First-principles data

PET-OMAD-S (machine-learned potential) run on La6GeSe5(010) (No. 12), film 19.3 angstroms in thickness finished: surface formation energy = 0.69 J/m^2
HISS run on Sc-Zr-Zn compound ScZr2Zn6, slab model of the (10-10) surface, t_film ≈ 13 Å, surface ∥ parent {11-20}_hex, In replacing the outermost Zn finished: DOS near E_F (about ±0.2 eV) = 0.498 states/eV per atom
SevenNet-0 (machine-learned potential) run on Li2TaO3 (lithium tantalum oxide) (No. 12) finished: B_0 = 95 GPa
GGA-PBEsol run on Ba3NbTi2O9 (barium niobium titanium oxide) (No. 164), V_Ba^0 center (site 2 of 2), 30-atom supercell, elemental reference states finished: formation energy = 4.41 eV